Task: estimate the r2SCAN ΔSCF on r2SCAN+rVV10 geometries result for a surface Mo atom (bonded to 10 Mo, and to N of the adsorbate; 0.1 Å above the adsorbate-free surface's top heavy atom) beside the adsorbed product of the step NMe2* → MeN=CH2* + H* (earlier: NMe2 is adsorbed alone) on clean (110) surface of molybdenum (adsorption density 0.89 nm⁻²) (remark: its lab check passed, but had no case like this; the product may have lower forms).
Answer: Mo 3d5/2 BE (vs. E_F, one-point calibration to experiment) 227.82 eV, Mo 3d5/2 BE shift from the substrate signal -0.07 eV, Mo 3d5/2 core-level shift excluding final-state screening, relative to the same line of the substrate 0.05 eV and final-state term of ΔE_B(Mo 3d5/2) relative to the substrate peak -0.12 eV